Pb4CoRu3La2 [P-4m2] by hybrid DFT (HSE06) -> average DOS within approximately ±0.2 eV of the Fermi level 0.405 states/eV per atom, shear modulus (VRH average) 31.20 GPa, aggregate Young's modulus Y (VRH) 84.38 GPa, elastic stiffness coefficient c11 129.6 GPa, elastic stiffness coefficient c12 84.02 GPa, elastic stiffness coefficient c13 69.97 GPa
AlWO4 [C2/m], +2% biaxial strain parallel to (100) by hybrid DFT (HSE06) -> computed minimum direct energy gap 2.354 eV, E_strained − E_unstrained 10.39 meV atom⁻¹, avg. in-plane stress (+ = tension) 8.614 GPa
Ru5MnSi4 [P4/mmm] by mBEEF (remark: not the ground state; doubtful: it includes the strain energy of another functional's geometry) -> formation energy from the elements -0.62 eV per atom
GaCoMg [P4/nmm] by DFT-PBEsol -> bulk modulus K 82 GPa
HoAgO2 [R-3m], cell parameters taken from NaHoO2 by DFT (r2SCAN) -> total magnetic moment per atom 1.00 μB/atom
C8H12O4 [P-1], under 2 GPa by HSE06+D3(BJ) (remark: without LO-TO splitting) -> maximum zone-center phonon frequency (no LO-TO splitting) 3685 1/cm
FeS (iron(II) sulfide) [P63/mmc] by r2SCAN+rVV10 (remark: doubtful: a missing or small moment may come from starting with too little spin, or none) -> average DOS within approximately ±0.2 eV of the Fermi level 0.810 states/eV per atom, mean Fermi velocity ⟨v_F⟩ 2.801 10⁵ m/s
Sn2ZnMgP4O16 [C2/m] by SevenNet-0 (machine-learned potential) -> cell volume per atom 12.1 Å3/atom
Ga2ZnAg2S5 [Cm] by DFT (r2SCAN) -> cell volume per atom 21.1 Å3/atom
ScCuAl4Ge2 [R-3m] by DFT-PBEsol -> cell volume per atom 17.6 Å3/atom
C4Br4S3 [P-1] by r2SCAN+D3(BJ) -> formation energy from the elements 0.06 eV per atom
Sn4AgAuPd2 [P-3m1], +1% [0001] uniaxial strain by OFR2 (remark: doubtful) -> E_strained − E_unstrained 0.249 meV atom⁻¹